DFT results

DFT-HSE06 gives Zr2Al in I4/mcm (+4.5% uniaxial strain along [100]) a cell volume per atom of 21.4 Å³ per atom.
DFT-r2SCAN predicts that rhombohedral AlIrMo3Ti3 in R3 has an e-ph resistivity at 300 K (I ∥ ab) of 94.65 micro-ohm cm, an e-ph resistivity at 300 K (I ∥ c) of 83.65 micro-ohm cm, an electron-phonon mass enhancement parameter λ of 0.512 and an electron mean free path λ (300 K) of 2.461 nm.